Computed values

Within LDA, the (110) surface of CoAg3Zn4 (P4/mmm) (10.1 Å film) is found to have a WF of 4.50 eV. MgAu$_2$Sn(1 1 0) (Fm$\bar{3}$m) (4.8 Å thick) was studied in GGA-PBEsol, where its WF equals 4.20 eV. Within r²SCAN, Nb replacing Hf in a sheet of HfS$_2$ (substitution level 1/16) is found to have a WF of 5.58 eV. Within GGA-PBEsol, YbNi$_2$P$_2$(1 0 0) (I4/mmm) (9.6 Å thick) is found to have a WF of 4.09 eV.